Computed values

When a (100) slab of Cd₂MgS₃ (space group Pmn2₁) (8.2 Å thick) is calculated with DFT (r2SCAN), the calculated smallest direct gap is 2.625 eV.
When CaH₈Mg₃ (space group Immm) is calculated with DFT (r2SCAN), the volume is 11.3 Å³/atom.
When a (010) slab of HfN₂Ti (space group Pmmn) (4.4 Å thick) is calculated with DFT (PBEsol), the mean distance to the nearest neighbour is 2.114 Å, the distance between the film's outermost nuclei is 2.364 Å and the shortest distance between two atoms is 2.112 Å.
We ran SevenNet-l3i5 (machine-learned potential) on As₃In₆P₂Sb (space group Pm) and found that its bulk modulus is 47 GPa.
We ran DFT (PBE) on Zr2PtNiSn2 (space group R3m) and found that its formation energy is -0.84 eV/atom.
We ran DFT (r2SCAN) on BaNbO₆SrTi (space group Pmmm) and found that its density is 5.931 g/cm³, its mean distance to the nearest neighbour is 2.168 Å, its lattice constant a is 4.018 Å, its lattice constant b is 5.666 Å, its lattice constant c is 5.678 Å and its mean distance from Sr to its 12 nearest neighbours is 2.823 Å.
When the (11-20) surface of VNbC2 (space group P-6m2) (4.5 Å film) is calculated with DFT (PBEsol), the density of states within about 0.2 eV of the Fermi level is 0.716 states/eV per atom.
When the (11-20) surface of InBNP (space group R3m) (10.2 Å film) is calculated with DFT (PBEsol) (remark: doubtful: it includes the strain energy of another functional's geometry), the surface energy is 1.03 J/m2.
We ran PBE+D3 on a (010) slab of Hg₂Te₃Zn (space group Imm2) (6.9 Å thick) and found that its ionization energy is 4.86 eV.
When C₂SiSn (space group I4̄2d) is calculated with PET-OMat-S (machine-learned potential), the shear modulus (Hill average) is 122.2 GPa, the Young's modulus (Hill average) is 292.6 GPa, the elastic constant C11 is 275.7 GPa, the elastic constant C12 is 103.1 GPa, the elastic constant C13 is 106.2 GPa and the elastic constant C33 is 267.9 GPa.
When In_Nb in NbS₄Sn (space group P3m1) (substitution level 1/4) is calculated with DFT (r2SCAN) (remark: doubtful: it includes the strain energy of another functional's geometry), the substitution energy is 1.79 eV.
We ran DFT (PBE) on a (101̄0) slab of C₂SiTi (space group P6₃mc) (5.6 Å thick) and found that its mean distance to the nearest neighbour is 1.895 Å, its distance between the film's outermost nuclei is 5.044 Å and its shortest distance between two atoms is 1.803 Å.
When a (110) slab of HfZrO₄ (HZO) (space group I4₁/a) (5.4 Å thick) is calculated with DFT (PBEsol), the mean distance to the nearest neighbour is 2.054 Å, the distance between the film's outermost nuclei is 4.633 Å and the shortest distance between two atoms is 1.958 Å.
We ran Stillinger-Weber (force field) on ZnCd4S4Te (space group I-4m2) and found that its shear modulus (Hill average) is 30.23 GPa, its Young's modulus (Hill average) is 78.15 GPa, its elastic constant C11 is 113.7 GPa, its elastic constant C12 is 34.24 GPa, its elastic constant C13 is 44.30 GPa and its elastic constant C33 is 92.69 GPa.
We ran DFT (PBEsol) on a (001) slab of NbPZr (space group Pnma) (12.4 Å thick) and found that its work function is 4.03 eV.
When GeSb₂Sn (space group I4̄2d) is calculated with DFT (LDA), the volume is 25.6 Å³/atom.